First-principles data

formula  symmetry  functional  remark  result  measured
Cs$_{3}$IF$_{2}$  Immm  r2SCAN+rVV10  -  hole effective mass along the a axis 1.1 m0; hole eff. mass (b direction) 2.8 m0  -
PtPd$_{3}$Mg$_{2}$  Cmmm  DFT (r2SCAN)  -  elastic stiffness C11 189 GPa; elastic stiffness C12 113 GPa; elastic stiffness C13 126 GPa; elastic stiffness C22 181 GPa; elastic stiffness C23 117 GPa; elastic stiffness C33 166 GPa  -
SnAg$_{3}$  I4/mmm  DFT (r2SCAN)  metallic, and in good metals electrons carry most of the heat  electronic heat conductivity λ$_{e}$ at 300 K by the Wiedemann–Franz–Lorenz law 71 W/(m·K); Pugh ratio (K/G) 3.91; longitudinal speed of sound 3.47 km/s; sound velocity v$_{T}$ (shear mode) 1.51 km/s; average acoustic velocity 1.71 km/s; Debye characteristic temperature 191 K; minimum lattice thermal conductivity 0.51 W/(m·K)  -
WCrYO$_{6}$  Pna2$_{1}$  hybrid DFT (HSE06)  -  calculated energy band gap 3.56 eV  -
GaPtO$_{4}$  I4$_{1}$md  hybrid DFT (HSE06)  -  maximum absolute local magnetic moment on Pt (atomic-sphere integration) 0.31 μB; maximum absolute local magnetic moment on O (atomic-sphere integration) 0.17 μB  -
C6H5AgN2O2S  P212121  r2SCAN + spin-orbit coupling  -  valence-band spin splitting Δ$_{v}$ 26 meV; spin splitting of the conduction band 0.00 meV  -
Ga$_{2}$S$_{3}$ (digallium trisulfide)  P6$_{1}$22  DFT (r2SCAN)  -  band gap E$_{g}$ neglecting spin-orbit coupling (r2SCAN) 2.41 eV  Ga2S3 (α): band gap = 3.42 eV (77 K, transmission and reflectivity)
IrRh$_{2}$Y  R-3m  DFT (r2SCAN)  -  atomic volume 17.3 Å³ per atom  -
Pa2OF8  C2/m  DFT (r2SCAN)  -  electron effective mass along [010] 6.8 m0; effective mass of electrons at an angle of 17° to the crystallographic c axis 13 m0; electron effective mass at 17° from the normal to the bc plane 38 m0  -
Zn$_{2}$Rh$_{4}$Sr$_{3}$  C2/m  DFT (r2SCAN)  -  shear modulus μ 28.8 GPa; modulus of elasticity 76.5 GPa; ν 0.33; D$_{calc}$ 6.71 g/cm^3; bulk modulus −V(∂P/∂V) 72.6 GPa; Ranganathan–Ostoja-Starzewski anisotropy index 1.1  -
C$_{9}$H$_{12}$Br$_{2}$CuN$_{4}$O$_{3}$  P-1  r2SCAN+rVV10  -  shortest Cu–O bond length 1.89 Å; shortest H–Br bond length 2.20 Å  -
Sr$_{2}$GaTaO$_{6}$ (strontium gallium tantalate)  I4/m  r2SCAN shifted to the HSE06 gap  -  n$_{o}$(589 nm) 2.02; c-axis refractive index at 589 nm 2.03  -